SnPSe2 in P21/m
functional: PBEsol
⟨d⟩ from the P site to its 8 NNs: 2.918 Å